Calculated properties

1. monoclinic Rb₂TiI₄Cl₂ (space group C2/m): r²SCAN+rVV10 formation energy -1.54 eV per atom